First-principles data

transition-state theory on HSE06-D3(BJ)//r²SCAN+rVV10 gives the reaction O-[C3H9Si]* + MoOF4 → O-MoOF3* + [C3H9Si]F at a full inhibitor layer of (dimethylamino)trimethylsilane (bound by SiMe3(NMe2) + H* → SiC3H9* + C2H7N; 2.7 per nm²), less one molecule per cell, on OH-terminated amorphous Al2O3 (7.2 OH nm⁻²) (10 Pa gas pressure, 1.11 nm² cell) (remark: not checked against measurements; an unconfirmed saddle; one patch of a glass that a learned potential made; the slab has a lower form; with estimated vibrations) a log10(r_net / s⁻¹) per site at 250 °C, competing reactions neglected of 0.6, a log10(r_net / s⁻¹) per site at 400 °C, competing reactions neglected of 0.7 and a log10(r_net / s⁻¹) per site at 550 °C, competing reactions neglected of 0.4. transition-state theory on HSE06-D3(BJ)//r²SCAN+rVV10 gives the reaction N-H* + Hf(MeCp)2Me(OMe) → N-Hf(MeCp)2Me* + MeOH (Hf(MeCp)2Me(OMe) = methoxo(methyl)bis(methylcyclopentadienyl)hafnium) at a full inhibitor layer of acetic acid (bound by AcOH + NH2* → C2H3O2* + NH3; 4.3 per nm²) on amorphous Si3N4 with 4.3×10¹⁴ cm⁻² NH2 and 4.3×10¹⁴ cm⁻² NH (10 Pa gas pressure, 1.16 nm² cell) (remark: not checked against measurements; a spectator ligand has slipped on or left its metal; its edge-sharing tetrahedra may be unusually reactive; one patch of a glass that a learned potential made; the slab has a lower form; with estimated vibrations) a log10(r_net / s⁻¹) per site at 150 °C, competing reactions neglected of -24.7, a log10(r_net / s⁻¹) per site at 250 °C, competing reactions neglected of -21.0 and a log10(r_net / s⁻¹) per site at 350 °C, competing reactions neglected of -18.4.